{"formula": "orthorhombic Br5CsMgRb2", "sg": "Immm", "xc": "DFT-r2SCAN", "formation energy [eV per atom]": -2.0}
{"formula": "orthorhombic At2Bi3LiO4", "sg": "Amm2", "xc": "r2SCAN+D3(BJ)", "formation energy [eV per atom]": -1.4}
{"formula": "monoclinic Ag8Ca3Sr", "sg": "C2", "xc": "PET-OMAD-S (machine-learned potential)", "formation energy [eV per atom]": -0.3}
{"formula": "orthorhombic GaIn3Sb4", "sg": "Amm2", "xc": "DFT-HSE06", "formation energy [eV per atom]": -0.2}
{"formula": "orthorhombic Ag4CaP2", "sg": "Cmmm", "xc": "MACE-MPA-0 (machine-learned potential)", "formation energy [eV per atom]": -0.3}
{"formula": "Ta2Ru", "sg": "I4/mmm", "xc": "DFT-r2SCAN", "formation energy [eV per atom]": -0.3}
{"formula": "tetragonal Ag2InMg2", "sg": "P4/mbm", "xc": "DFT-r2SCAN", "formation energy [eV per atom]": -0.2}
{"formula": "monoclinic S2SnZn", "sg": "Cm", "case": "nanosheet, 1 layer", "xc": "MS-PBEl", "remark": "doubtful: it includes the strain energy of another functional's geometry", "formation energy [eV per atom]": -0.4}